DFT results

Crystal & Space group & Method & Surface band gap relative to the bulk gap with the same functional [%] \\
\hline
HgIn2Se4 & I-42m, no. 121 & derived from a search for surface states (r2SCAN) & 90 \\